Computed values

| Formula | Space group | System | Functional | Remark | Result |
|---|---|---|---|---|---|
| β-cuprous thiocyanate | P6$_{3}$mc, hexagonal | arsenic dopant on a sulfur site ($\mathrm{As_{S}}$), in equilibrium with the competing phases the host would decompose into | r2SCAN with HSE06 band edges | further charges may be stable | formation energy with Fermi level at valence band top (charge 0) 1.32 eV; formation energy with Fermi level at valence band top (charge -1) 2.60 eV |
| Ag$_{2}$HgSiS$_{4}$ | Pmn2$_{1}$, orthorhombic | nitrogen dopant on a sulfur site ($\mathrm{N_{S}}$), Wyckoff 2a (0, 0.39, 0.87), at the chemical potential limit that most favors the defect | r2SCAN with HSE06 band edges | - | formation energy with Fermi level at valence band top (charge -1) 3.53 eV |